Simulation summary

formula	space group	case	method	result
CuNi6O12	C2/m	double counting: following, bands: pbesol, kelvin: 600	PBEsol+DMFT at 600 K	relative change in ρ at one-tenth of the assumed scattering rate 45 %; DMFT power factor in the paramagnetic state at 600 K 11.7 μW/(cm K²); electronic thermal conductivity κ_e in the paramagnetic state at 600 K from DMFT 3.7 W/m-K
MnAl2GeO6	R3	-	r²SCAN+U	total magnetic moment per atom 0.00 μB per atom
Sn23O44	P2/m	gap: G0W0, wavelength: 589, thickness: 500	G0W0 from r²SCAN	one-shot GW gap E_g to which the spectrum is adjusted 1.98 eV; calculated fundamental band gap from G₀W₀ 1.98 eV
MgBeTi2V2O8	Cmc21	-	r²SCAN+U	calculated lowest direct bandgap 1.02 eV
Cu6Pd4Po4Te7	P-3m1	-	DFT-r2SCAN	theoretical density 8.88 g/cm3; decomposition energy (negative if stable) 128 meV atom⁻¹; atomization energy per atom 3.13 eV/atom; N(E_F) 0.59 per eV per atom
InGaTe2	R3m	temperature: 600, bands: hse06, carriers: electrons, doping: 19	strained cells' stresses (r²SCAN+rVV10)	AMSET input longitudinal modulus 44 GPa
SrCa3Cl8(2 1 0) slab	Pm-3m	-	DFT-r2SCAN	E_surf 0.32 J/m²
CsRb2Ag2GaSeS3	P21/c	-	DFT-r2SCAN	theoretical density 3.93 g/cm3; decomposition energy (negative if stable) 26 meV atom⁻¹; atomization energy per atom 3.19 eV/atom
Hf4Ni4Ga2SbAs	Pm	-	DFT-r2SCAN	total magnetic moment per atom 0.00 μB per atom
TaAlB4	P6/mmm	-	DFT-r2SCAN	enthalpy of formation -0.39 eV/atom
Cd17Ge2Te17	Pmm2	-	r²SCAN+rVV10	bulk modulus K 43 GPa
Zn3HfTi2N6	P3m1	(01-12) surface	DFT-PBEsol	E_surf 1.46 J/m²
YMo2SiC	Cmcm	-	DFT-r2SCAN	theoretical density 6.61 g/cm3; atomization energy per atom 6.02 eV/atom; N(E_F) 0.44 per eV per atom
Y4Se3S	P4/mmm	-	r²SCAN+rVV10	theoretical density 5.63 g/cm3; decomposition energy (negative if stable) 20 meV atom⁻¹; atomization energy per atom 5.66 eV/atom; N(E_F) 0.47 per eV per atom
ZrSn3O8	P2/c	-	DFT-r2SCAN	theoretical density 6.61 g/cm3; decomposition energy (negative if stable) 27 meV atom⁻¹; atomization energy per atom 5.49 eV/atom
RbYHf2O6	P2/m	-	r²SCAN0	calculated band gap 6.12 eV